{"formula": "sinoite (N₂OSi₂)", "case": "(v_O + C_N) complex", "xc": "DFT-HSE06", "spin magnetic moment in the +2 charge state [μ_B]": 1, "spin magnetic moment in the +1 charge state [μ_B]": 0, "spin magnetic moment in the 0 charge state [μ_B]": 1, "spin magnetic moment in the -1 charge state [μ_B]": 0, "spin magnetic moment in the -2 charge state [μ_B]": 1}
{"formula": "Fe₀.₇₅V₂.₂₅Se₄", "sg": "#12", "case": "random substitutional alloy", "xc": "DFT-r2SCAN", "mean magnitude of m_s(Fe) inside atomic spheres [μ_B]": 3.43, "mean magnitude of m_s(V) inside atomic spheres [μ_B]": 1.88, "mean magnitude of m_s(Se) inside atomic spheres [μ_B]": 0.05}
{"formula": "orthorhombic InS₃Sc", "sg": "#36", "case": "point defect v_In", "xc": "r2SCAN+rVV10 with HSE06 band edges", "(3+/2+) thermodynamic transition level above the valence band edge [eV]": 0.10, "(3+/2+) thermodynamic transition level below the conduction band edge [eV]": 2.58, "(2+/+) thermodynamic transition level above the valence band edge [eV]": 0.20, "(2+/+) thermodynamic transition level below the conduction band edge [eV]": 2.47, "(+/-) thermodynamic transition level above the valence band edge [eV]": 1.04, "(+/-) thermodynamic transition level below the conduction band edge [eV]": 1.63}
{"formula": "rhombohedral B₂CoO₆Sn", "sg": "#148", "case": "(0001) face, terminated by half a plane of Co, with BO₃ beneath", "xc": "r2SCAN+U", "energy separation of unfilled surface states below the conduction-band bottom [eV]": 0.93, "azimuthally averaged tensile surface stress [N/m]": -3.0}